Computed values

NiCu2Sn4 (space group R-3m) / GGA-PBEsol / electronic density of states near the Fermi level (within about 0.2 eV): 0.394 states/eV per atom
Nb2Ru5Al (space group Pmmm) / SG4 / electronic density of states near the Fermi level (within about 0.2 eV): 0.897 states/eV per atom
CeFeGe2 (space group Cmcm) / r²SCAN / electronic density of states near the Fermi level (within about 0.2 eV): 1.234 states/eV per atom
KZrCl3 (space group P6_3/mmc), on the lattice of KTiCl3 / TM (remark: doubtful) / electronic density of states near the Fermi level (within about 0.2 eV): 0.427 states/eV per atom
La2FeRhGe4 (space group Amm2), +1.5% biaxial strain in the (010) plane / vdW-DF2 (remark: doubtful: the average over energy may be far from the value at the Fermi level itself, and can even change the other way) / electronic density of states near the Fermi level (within about 0.2 eV): 0.504 states/eV per atom
CoNi3Cu4 (space group Cmm2) / GGA-PBEsol / electronic density of states near the Fermi level (within about 0.2 eV): 1.135 states/eV per atom / degree of spin polarisation around EF: -62.69 % / VRH shear modulus G: 78.40 GPa / Young's modulus (Voigt–Reuss–Hill average): 207.7 GPa / maximum local spin moment: 1.602 μB / ν_VRH: 0.325
Ni5AuIn2 (space group I4/mmm) / PBEsol+SOC / electronic density of states near the Fermi level (within about 0.2 eV): 0.914 states/eV per atom / maximum local spin moment: 0.166 μB / magnitude of the largest atomic orbital magnetic moment: 0.017 μB
Fe2S3 (iron(III) sulfide) (space group R-3) / PBEsol+SOC (remark: doubtful: the average over energy may be far from the value at the Fermi level itself, and can even change the other way) / electronic density of states near the Fermi level (within about 0.2 eV): 0.960 states/eV per atom
SrVSb2 (space group R-3m) / GGA-PBEsol / electronic density of states near the Fermi level (within about 0.2 eV): 0.849 states/eV per atom / Fermi-surface average of vF: 2.217 10⁵ m/s / degree of spin polarisation around EF: 69.35 % / maximum local spin moment: 1.466 μB
MoP2 (molybdenum diphosphide) (space group Cmc2_1) / HISS / electronic density of states near the Fermi level (within about 0.2 eV): 0.108 states/eV per atom
CrRu (space group Pm-3m) / r²SCAN / electronic density of states near the Fermi level (within about 0.2 eV): 1.339 states/eV per atom / Fermi-surface average of vF: 2.746 10⁵ m/s / degree of spin polarisation around EF: 87.09 % / VRH shear modulus G: 57.93 GPa / Young's modulus (Voigt–Reuss–Hill average): 159.4 GPa / c11: 240.0 GPa
HfFeRhIn (space group F-43m), on the lattice of HfFeRhAl / GGA-PBEsol / electronic density of states near the Fermi level (within about 0.2 eV): 0.170 states/eV per atom / Fermi-surface average of vF: 3.195 10⁵ m/s / VRH shear modulus G: 125.2 GPa / Young's modulus (Voigt–Reuss–Hill average): 327.6 GPa / c11: 420.0 GPa / c12: 216.1 GPa